Calculated properties

DFT (r2SCAN) gives powellite (CaMoO4) ((110) in-plane biaxial strain of +3%, no out-of-plane cell relaxation) an energy relative to the unstrained cell of 12.71 meV/atom and a mean in-plane stress, positive in tension of 4.806 GPa.

DFT (PBEsol) gives tetragonal Ag2InBS4 (space group I-4, no. 82) (+1% (001) biaxial strain) an energy relative to the unstrained cell of 0.848 meV/atom and a mean in-plane stress, positive in tension of 0.687 GPa.

DFT (PBEsol) predicts that trigonal Zn4SSe3 (space group P3m1, no. 156) (-1% (0001) biaxial strain) has an energy relative to the unstrained cell of 1.863 meV/atom and a mean in-plane stress, positive in tension of -1.402 GPa.

DFT (PBEsol) gives rhombohedral Pb5S2Se2Te (space group R3m, no. 160) (uniaxially strained by +2% along [0001]) an energy relative to the unstrained cell of 1.679 meV/atom and a uniaxial stress, positive in tension of 0.973 GPa.

PET-OMat-S+D3(BJ) (machine-learned potential) gives trigonal TiSnS4 (space group P3m1, no. 156) (-3% (0001) biaxial strain) an energy relative to the unstrained cell of 19.90 meV/atom and a mean in-plane stress, positive in tension of -5.324 GPa.

DFT (r2SCAN) predicts that rhombohedral Hg2Zn3S5 (space group R3m, no. 160) (uniaxial [11-20] strain of +2%, laterally clamped) has an energy relative to the unstrained cell of 2.585 meV/atom and a uniaxial stress, positive in tension of 1.854 GPa.

BEEF-vdW gives rhombohedral MgCdHg3S5 (space group R3m, no. 160) (-4.5% (10-10) biaxial strain) an energy relative to the unstrained cell of 23.38 meV/atom and a mean in-plane stress, positive in tension of -3.051 GPa.

DFT (r2SCAN) gives rhombohedral In7PAs6 (space group R3m, no. 160) (uniaxially strained by -1% along [11-20]) an energy relative to the unstrained cell of 0.711 meV/atom and a uniaxial stress, positive in tension of -0.815 GPa.

WC gives hexagonal ZnSe (+1.8% [11-20]/[1-100] shear strain) an energy relative to the unstrained cell of 0.509 meV/atom and a shear stress of 0.410 GPa.

AM05+SOC predicts that tetragonal RuAl2 (space group I4/mmm, no. 139) (uniaxial [001] strain of +2.25%, laterally clamped) has an energy relative to the unstrained cell of 5.730 meV/atom and a uniaxial stress, positive in tension of 5.829 GPa.

PET-OMAD-S (machine-learned potential) gives Al5C3N (space group P63mc) (-0.5% uniaxial strain along [11-20]) an energy relative to the unstrained cell of 0.224 meV/atom and a uniaxial stress, positive in tension of -1.257 GPa.

LAK gives tetragonal AgGaSe2 (space group P-4m2, no. 115) (uniaxially strained by +0.8% along [110]) an energy relative to the unstrained cell of 0.105 meV/atom and a uniaxial stress, positive in tension of 0.142 GPa.

DFT (r2SCAN) gives monoclinic BaSrBi2S5 (space group Cm, no. 8) (+1.2% [100]/[010] shear strain) an energy relative to the unstrained cell of 0.328 meV/atom and a shear stress of 0.297 GPa.

DFT (r2SCAN) gives trigonal Cd3HgS2Te2 (space group P3m1, no. 156) (uniaxial [0001] strain of +2%, laterally clamped) an energy relative to the unstrained cell of 2.960 meV/atom and a uniaxial stress, positive in tension of 1.543 GPa.

DFT (r2SCAN) gives orthorhombic In4GaAs5 (space group Imm2, no. 44) (uniaxially strained by -2% along [100]) an energy relative to the unstrained cell of 2.942 meV/atom and a uniaxial stress, positive in tension of -1.745 GPa.

DFT (r2SCAN) gives cubic Cs2NaRhF6 (space group Fm-3m, no. 225) (+1.5% (001) biaxial strain) an energy relative to the unstrained cell of 1.564 meV/atom and a mean in-plane stress, positive in tension of 0.974 GPa.

DFT (PBEsol) gives rhombohedral KClF6 (space group R-3, no. 148) (uniaxial [11-20] strain of +2.25%, laterally clamped) an energy relative to the unstrained cell of 0.387 meV/atom and a uniaxial stress, positive in tension of 0.401 GPa.

DFT (PBEsol) predicts that orthorhombic CdBe2S2Se (space group Imm2, no. 44) (uniaxially strained by -0.8% along [100]) has an energy relative to the unstrained cell of 0.389 meV/atom and a uniaxial stress, positive in tension of -0.875 GPa.

DFT (r2SCAN) predicts that Al3GaSb2Bi2 (space group Fmm2) (-2% uniaxial strain along [010]) has an energy relative to the unstrained cell of 3.084 meV/atom and a uniaxial stress, positive in tension of -1.627 GPa.

DFT (PBEsol) gives Ba3OS2 (space group P-3m1) (+0.8% uniaxial strain along [1-100]) an energy relative to the unstrained cell of 0.249 meV/atom and a uniaxial stress, positive in tension of 0.358 GPa.

optB88-vdW predicts that trigonal HfPtS4 (space group P-3m1, no. 164) (+1% (0001) biaxial strain) has an energy relative to the unstrained cell of 2.437 meV/atom and a mean in-plane stress, positive in tension of 1.853 GPa.

MACE-MPA-0 (machine-learned potential) gives elpasolite Cs2KCuF6 (-2.4% (111) biaxial strain) an energy relative to the unstrained cell of 3.924 meV/atom and a mean in-plane stress, positive in tension of -1.439 GPa.

rSCAN predicts that trigonal TiSi2C3 (space group P3m1, no. 156) (+0.5% (10-10) biaxial strain) has an energy relative to the unstrained cell of 0.792 meV/atom and a mean in-plane stress, positive in tension of 2.344 GPa.

DFT (PBEsol) gives rhombohedral Cd2Hg2ZnS5 (space group R3m, no. 160) (+0.75% (0001) biaxial strain) an energy relative to the unstrained cell of 0.816 meV/atom and a mean in-plane stress, positive in tension of 0.731 GPa.